Compound  Space group  System  Theory  Result
Ir2Ru6Pr3CsSi6Sb2  #115  (0 0 1) facet  RPBE  RPBE adsorption energy of O 0.69 eV
CuHf2Ge2PS  #129  -  DFT-PBEsol  net magnetic moment μ 0.0 μB/atom
Nb18Li17CsO36  #147  -  hybrid DFT (HSE06)  calculated band gap 0.8 eV
Sc7YC6  #146  -  r2SCAN+rVV10  volume 14 Å³ per atom
Ca4Sc7HfZr4AsS23  P1  -  DFT (r2SCAN)  r2SCAN high-frequency relative permittivity 6.59
La5Si3  #193  (10-12) facet  DFT (r2SCAN)  surface formation energy 0.8 J m⁻²
NaSr2AsO4  Pmn21  -  a learned potential, on a structure that the potential relaxed and DFT didn't  volume after relaxation with a machine-learning interatomic potential instead of DFT 15.44 Å³ per atom; energy of formation ΔEf from a machine-learned interatomic potential at the geometry optimized with that potential rather than DFT -2.488 eV per atom; MLIP energy above competing phases (MLIP-relaxed structure, no DFT relaxation) -17 meV per atom
YDS  #62  -  an estimate of Ce³⁺'s light (r2SCAN+U ΔSCF and a learned potential's force constants)  estimated Stokes shift for trivalent cerium 0.34 eV; predicted full width at half maximum of each of the two Ce³⁺ emission sub-bands at 300 K 239 meV